Calculated properties

r2SCAN+rVV10 predicts that Gd-doped layered hexagonal AlN (16.7% of cation sites, layers held flat) (clamped to the wurtzite phase's (0001) plane at -3% biaxial strain, one quasi-random Al40Gd8N48 cell) (remark: not checked against measurements) has an energy relative to the wurtzite film of 553.0 meV per formula unit.

DFT (LDA) predicts that layered hexagonal (held flat) ZnO (clamped to the wurtzite phase's (0001) plane at +3% biaxial strain) (remark: not checked against measurements) has an energy relative to the wurtzite film of 123.9 meV per formula unit.

DFT-r2SCAN gives layered hexagonal (held flat) Al0.67Sc0.33N with Ga on 8.33% of the cation sites (clamped to the wurtzite phase's (0001) plane at +3% biaxial strain, one quasi-random Al28Sc16Ga4N48 cell) (remark: not checked against measurements) an energy relative to the wurtzite film of 93.4 meV per formula unit.

DFT-r2SCAN predicts that Gd-doped layered hexagonal GaN (8.33% of cation sites, layers held flat) (clamped to the wurtzite phase's (0001) plane at +1% biaxial strain, one quasi-random Ga44Gd4N48 cell) (remark: not checked against measurements) has an energy relative to the wurtzite film of 463.2 meV per formula unit.

DFT-r2SCAN gives layered hexagonal (held flat) GaN with Sc on 16.7% of the cation sites (clamped to the wurtzite phase's (0001) plane at +1% biaxial strain, one quasi-random Ga40Sc8N48 cell) (remark: not checked against measurements) an energy relative to the wurtzite film of 396.3 meV per formula unit.

DFT-PBEsol gives Y-doped layered hexagonal AlN (16.7% of cation sites, layers held flat) (clamped to the wurtzite phase's (0001) plane at -2% biaxial strain, one quasi-random Al40Y8N48 cell) (remark: not checked against measurements) an energy relative to the wurtzite film of 494.3 meV per formula unit.

r2SCAN+rVV10 gives layered hexagonal (held flat) GaN with Y on 33.3% of the cation sites (clamped to the wurtzite phase's (0001) plane at +1% biaxial strain, one quasi-random Ga32Y16N48 cell) (remark: not checked against measurements) an energy relative to the wurtzite film of 289.8 meV per formula unit.

r2SCAN+rVV10 gives B-doped layered hexagonal AlN (16.7% of cation sites, layers held flat) (clamped to the wurtzite phase's (0001) plane at +1% biaxial strain, one quasi-random Al40B8N48 cell) (remark: not checked against measurements) an energy relative to the wurtzite film of 326.9 meV per formula unit.

DFT-r2SCAN gives La-doped layered hexagonal Al0.67Sc0.33N (16.7% of cation sites, layers held flat) (clamped to the wurtzite phase's (0001) plane at 0% biaxial strain, one quasi-random Al24Sc16La8N48 cell) (remark: not checked against measurements) an energy relative to the wurtzite film of 256.9 meV per formula unit.

DFT-r2SCAN predicts that layered hexagonal (held flat) AlN with In on 8.33% of the cation sites (clamped to the wurtzite phase's (0001) plane at +3% biaxial strain, one quasi-random Al44In4N48 cell) (remark: not checked against measurements) has an energy relative to the wurtzite film of 266.7 meV per formula unit.

DFT (LDA) predicts that Lu-doped layered hexagonal AlN (33.3% of cation sites, layers held flat) (clamped to the wurtzite phase's (0001) plane at +3% biaxial strain, one quasi-random Al32Lu16N48 cell) (remark: not checked against measurements) has an energy relative to the wurtzite film of 119.5 meV per formula unit.

HSE06 on r2SCAN+rVV10 geometries gives layered hexagonal (held flat) AlN with Mg on 25% of the cation sites and Ta on 12.5% of the cation sites (clamped to the wurtzite phase's (0001) plane at 0% biaxial strain, one quasi-random Al30Mg12Ta6N48 cell) (remark: not checked against measurements) an energy relative to the wurtzite film of 228.8 meV per formula unit.

r2SCAN+rVV10 gives Ga-doped layered hexagonal Al0.75Sc0.25N (16.7% of cation sites, layers held flat) (clamped to the wurtzite phase's (0001) plane at -1% biaxial strain, one quasi-random Al28Sc12Ga8N48 cell) (remark: not checked against measurements) an energy relative to the wurtzite film of 404.2 meV per formula unit.

DFT-PBEsol predicts that Gd-doped layered hexagonal AlN (33.3% of cation sites, layers held flat) (clamped to the wurtzite phase's (0001) plane at +2% biaxial strain, one quasi-random Al32Gd16N48 cell) (remark: not checked against measurements) has an energy relative to the wurtzite film of 245.3 meV per formula unit.

DFT-PBEsol gives B-doped layered hexagonal AlN (4.17% of cation sites, layers held flat) (clamped to the wurtzite phase's (0001) plane at 0% biaxial strain, one quasi-random Al46B2N48 cell) (remark: not checked against measurements) an energy relative to the wurtzite film of 393.8 meV per formula unit.

r2SCAN+rVV10 gives Lu-doped layered hexagonal AlN (16.7% of cation sites, layers held flat) (clamped to the wurtzite phase's (0001) plane at +1% biaxial strain, one quasi-random Al40Lu8N48 cell) (remark: not checked against measurements) an energy relative to the wurtzite film of 312.9 meV per formula unit.

HSE06 on r2SCAN+rVV10 geometries gives layered hexagonal (held flat) Al0.75Sc0.25N with Y on 16.7% of the cation sites (clamped to the wurtzite phase's (0001) plane at +1% biaxial strain, one quasi-random Al28Sc12Y8N48 cell) (remark: not checked against measurements) an energy relative to the wurtzite film of 181.4 meV per formula unit.

r2SCAN+rVV10 gives layered hexagonal (held flat) GaN with In on 33.3% of the cation sites (clamped to the wurtzite phase's (0001) plane at -3% biaxial strain, one quasi-random Ga32In16N48 cell) (remark: not checked against measurements) an energy relative to the wurtzite film of 624.2 meV per formula unit.

r2SCAN+rVV10 predicts that layered hexagonal (held flat) GaN with Lu on 8.33% of the cation sites (clamped to the wurtzite phase's (0001) plane at -3% biaxial strain, one quasi-random Ga44Lu4N48 cell) (remark: not checked against measurements) has an energy relative to the wurtzite film of 635.6 meV per formula unit.

HSE06 on r2SCAN+rVV10 geometries gives layered hexagonal (held flat) ZnO with Mg on 50% of the cation sites (clamped to the wurtzite phase's (0001) plane at +2% biaxial strain, one quasi-random Zn24Mg24O48 cell) (remark: not checked against measurements) an energy relative to the wurtzite film of 101.7 meV per formula unit.

HSE06 on r2SCAN+rVV10 geometries gives Sc-doped layered hexagonal AlN (50% of cation sites, layers held flat) (clamped to the wurtzite phase's (0001) plane at +1% biaxial strain, one quasi-random Al24Sc24N48 cell) (remark: not checked against measurements) an energy relative to the wurtzite film of 41.2 meV per formula unit.

DFT-r2SCAN predicts that layered hexagonal (held flat) AlN with Sc on 25% of the cation sites (clamped to the wurtzite phase's (0001) plane at +3% biaxial strain, one quasi-random Al36Sc12N48 cell) (remark: not checked against measurements) has an energy relative to the wurtzite film of 111.4 meV per formula unit.

DFT-r2SCAN predicts that Sc-doped layered hexagonal GaN (8.33% of cation sites, layers held flat) (clamped to the wurtzite phase's (0001) plane at -2% biaxial strain, one quasi-random Ga44Sc4N48 cell) (remark: not checked against measurements) has an energy relative to the wurtzite film of 603.7 meV per formula unit.

DFT-r2SCAN gives Y-doped layered hexagonal Al0.75Sc0.25N (8.33% of cation sites, layers held flat) (clamped to the wurtzite phase's (0001) plane at +2% biaxial strain, one quasi-random Al32Sc12Y4N48 cell) (remark: not checked against measurements) an energy relative to the wurtzite film of 168.9 meV per formula unit.

HSE06 on r2SCAN+rVV10 geometries gives B-doped layered hexagonal Al0.67Sc0.33N (8.33% of cation sites, layers held flat) (clamped to the wurtzite phase's (0001) plane at +3% biaxial strain, one quasi-random Al28Sc16B4N48 cell) (remark: not checked against measurements) an energy relative to the wurtzite film of 121.7 meV per formula unit.

r2SCAN+rVV10 gives Lu-doped layered hexagonal GaN (16.7% of cation sites, layers held flat) (clamped to the wurtzite phase's (0001) plane at +2% biaxial strain, one quasi-random Ga40Lu8N48 cell) (remark: not checked against measurements) an energy relative to the wurtzite film of 359.1 meV per formula unit.

r2SCAN+rVV10 predicts that Gd-doped layered hexagonal AlN (8.33% of cation sites, layers held flat) (clamped to the wurtzite phase's (0001) plane at -1% biaxial strain, one quasi-random Al44Gd4N48 cell) (remark: not checked against measurements) has an energy relative to the wurtzite film of 500.7 meV per formula unit.